Calculated properties

CaAlSnGe2 (space group Cm) by DFT-PBEsol → electronic density of states near the Fermi level (within about 0.4 eV) 0.246 states/eV per atom, highest phonon frequency at q = 0 for the cell used in the calculation 251.9 1/cm
Ca4Zn4SiGe3 (space group Imm2) by HSEsol → electronic density of states near the Fermi level (within about 0.4 eV) 0.174 states/eV per atom, mixing energy relative to CaZnSi and CaZnGe in the P63/mmc structure 0.266 meV atom⁻¹